First-principles data

According to DFT-HSE06, LaY2Ga (P4/mmm) has a DOS within ~0.2 eV of E$_{F}$ of 0.796 states/eV per atom and a mean Fermi speed of 3.545 10⁵ m/s.
According to OFR2, tetragonal PtPdNi$_{2}$Si$_{2}$ (#99) (uniaxial strain ∥ [001]: -1.6%) has a DOS within ~0.2 eV of E$_{F}$ of 0.147 states/eV per atom, a strain energy of 2.752 meV atom⁻¹ and a uniaxial stress (+ tensile, − compressive) of -4.350 GPa.
According to HSEsol, AlB2-type TiB$_{2}$ (#191) (+2.4% (10$\bar{1}$0) biaxial strain) has a DOS within ~0.2 eV of E$_{F}$ of 0.103 states/eV per atom, a strain energy of 19.84 meV atom⁻¹ and a mean in-plane stress σ$_{∥}$ (positive = tensile) of 15.31 GPa.
According to AM05, B2PBi (R3m) has a DOS within ~0.2 eV of E$_{F}$ of 0.044 states/eV per atom.